Calculated properties

| formula | symmetry | case | theory | remark | ionization potential [eV] | expt. |
|---|---|---|---|---|---|---|
| Sc2S2Se | I-4m2 | (100) surface, 7.6 Å film | HSE06+D3(BJ) | - | 6.13 | - |
| AgPS₃(110) slab | C2/m | 22.6 Å thick film | PBE+D3 | - | 5.69 | - |
| ferroelectric lithium tantalate(112̄0) slab | - | 7.8 Å thick film | revPBE | - | 6.73 | - |
| Y₂GaAlN₄(010) slab | Cm | 5.2 Å thick film | r²SCAN | - | 3.80 | - |
| BiScSTe₂ | R3m | freestanding sheet, 2L | HSE06 | doubtful | 6.17 | - |
| rock-salt PbSe | Fm-3m | (110) surface, 4.4 Å film | revTPSS | - | 4.83 | - |
| MgZnCl₄ | C2/m | freestanding sheet, 1 ML | LDA | - | 8.09 | - |
| InGa₅P₃As₃(101̄0) slab | P31m | 12.0 Å thick film | PBE | - | 5.15 | - |
| bulk Janus 3R-MoSSe | - | freestanding sheet, 1 ML | r²SCAN | doubtful | 5.45 | - |
| MnBi₂Te₄ | R3̄m | freestanding sheet, 1 ML | PBE+D3(BJ) | not the ground state | 4.66 | - |
| SnGeO4 | Cmmm | (100) surface, 13.1 Å film | PBE0@PBE | - | 9.73 | - |
| GaAlP₂(100) slab | P4̄m2 | 17.3 Å thick film | HSE06@PBE | - | 5.96 | - |
| TiSiC₂(112̄0) slab | R3m | 8.0 Å thick film | HSE03 | - | 4.53 | - |
| BiSbS₃ | Cm | freestanding sheet, 1 ML | PBE+D3 | doubtful | 6.25 | - |
| Na₃LiS₄(112̄0) slab | P6̄m2 | 10.8 Å thick film | PBE+D3(BJ) | - | 4.20 | - |
| In₂GaP₃(010) slab | Imm2 | 18.2 Å thick film | HSE06@PBE | - | 5.48 | - |
| tetragonal silicon disulfide(110) slab | I4̄2d | 11.4 Å thick film | PBE0@PBE | - | 7.87 | - |
| ScInN₂ | - | (112̄0)-cut slab, ~7 Å thick | RPBE | - | 4.44 | - |
| wurtzite indium phosphide(112̄0) slab | - | 4.2 Å thick film | r²SCAN | - | 5.79 | InP (phase not stated): ionisation energy = 5.69 eV (photothreshold) |
| Al5GaSe3S3 | - | sheet | PBEsol | doubtful | 5.40 | - |
| In₂Al₃P₅(100) slab | Imm2 | 4.0 Å thick film | RPBE+D3(BJ) | - | 5.81 | - |
| WMoSe₄ | Pmma | freestanding sheet, 2L | HSE06@PBE | - | 5.18 | - |
| In₂AsP(112̄0) slab | P3m1 | 8.4 Å thick film | BLYP | - | 4.98 | - |
| Cd3SeTe2 | I-4m2 | (100) surface, 6.8 Å film | AM05 | - | 5.16 | - |
| Bi₂SeTe₂ | R3m | freestanding sheet, 1 ML | rev-vdW-DF2 | doubtful | 6.06 | - |
| SnGeSSe(112̄0) slab | R3m | 8.0 Å thick film | r2SCAN+rVV10 | - | 4.94 | - |
| zinc blende SiGe(110) slab | - | slab thickness 9.8 Å, H-passivated | HSEsol | - | 4.93 | - |
| HfSn₂S₃Se₃ | - | freestanding sheet | WC | doubtful | 6.08 | - |
| SiO₂ (silica) | Pna2₁ | (010) slab, 14.2 Å thick film | PBEsol | - | 8.10 | SiO2 (amorphous): ionisation energy = 9.4 eV |
| InAlPSb | P3m1 | (11-20) surface, 4.3 Å film | PBE | - | 5.39 | - |
| SiSn(112̄0) slab | P6₃mc | slab thickness 6.3 Å, H-passivated | HSE06@PBE | - | 5.39 | - |
| MgSn₃O₄ | I4mm | freestanding sheet, 2L | PBE+D3(BJ) | doubtful | 4.17 | - |